First-principles data

Formula & System & Theory & Remark & ¹⁷O C_Q [MHz] \\
\hline
amorphous InGaZnO4 & O atom (bonded to 1 Ga and 3 Zn; 2.87 Å from the defect) at an O vacancy holding two H (charge 0; as two H on metals; the missing O was bonded to 1 In, 1 Ga and 1 Zn; nearest metals Ga at 1.8 Å, Zn at 2.2 Å, In at 2.3 Å, Zn at 2.8 Å and Ga at 3.6 Å) & HSE06 on r2SCAN geometries & such values missed their lab check; a learned potential made the glass; includes a lasting rearrangement of the glass & -2.63 \\